Task: estimate the LDA on r2SCAN+rVV10 geometries result for a free-standing (101) film of 6 cation layers cut from tetragonal (P42/nmc) HfO2 (indexed on a 3.6 × 3.6 × 5.2 Å cell, with 2 H2O taken up on each face, doped with 2 Gd for Hf and 1 O vacancy per 45 Å² cell, dopants in the outermost cation layer at the face with the lower vacuum level before doping) (remark: not checked against measurements; includes the doped film's leaving its phase; sensitive to the arrangement of H).
Answer: change on doping in the vacuum-level step (face with the higher vacuum level before doping minus face with the lower vacuum level before doping) 2.94 eV

Task: estimate the r2SCAN+rVV10 result for an isolated slab with 6 metal-atom layers built from bulk ferroelectric Pca21 ZrO2 in the (001) orientation (1×2 slab, polar c axis, OH⁻ and H⁺ adsorbed on the positive and negative faces respectively (2 each), 1 Ca-for-Zr substitution and 1 O vacancy, counts per 53 Å² cell, dopants mid-slab) (remark: not checked against measurements; includes a rearrangement of a face; sensitive to the arrangement of H; its sign can depend on which middle layer the dopants took).
Answer: change on doping in the vacuum-level step (polarization's positive face minus polarization's negative face) -1.27 eV

Q: What does LDA on r2SCAN+rVV10 geometries give for a freestanding (-111)-oriented monoclinic ZrO2 (P21/c) thin film with a thickness of 6 cation layers (2 H2O per side, doping 2 Gd_Zr and 1 V_O per 44 Å² cell, dopants in the top cation layer) (remark: not checked against measurements; sensitive to the arrangement of H)?
A: The change on doping in the vacuum-level step (face near the dopants minus far face) is -1.43 eV.

Task: estimate the r2SCAN on r2SCAN+rVV10 geometries result for an isolated slab with 6 metal-atom layers built from bulk ferroelectric Pca21 HfO2 in the (010) orientation (polar axis c, 2×1 cell, bare, doped with 1 Al for Hf and 1 interstitial H per 53 Å² cell, dopants in the middle layers) (remark: not checked against measurements; its sign can depend on which middle layer the dopants took).
Answer: change on doping in the vacuum-level step (face with the higher vacuum level before doping minus face with the lower vacuum level before doping) -0.55 eV

Q: What does PBEsol on r2SCAN+rVV10 geometries give for an isolated slab with 6 metal-atom layers built from bulk ferroelectric Pca21 ZrO2 in the (111) orientation (polar axis c, with 1 × (OH⁻ added on the positive face and H⁺ added on the negative face), doped with 1 Ti for Zr per 46 Å² cell, dopants in the middle layers) (remark: not checked against measurements; sensitive to the arrangement of H; its sign can depend on which middle layer the dopants took)?
A: The change on doping in the vacuum-level step (polarization's positive face minus polarization's negative face) is 0.00 eV.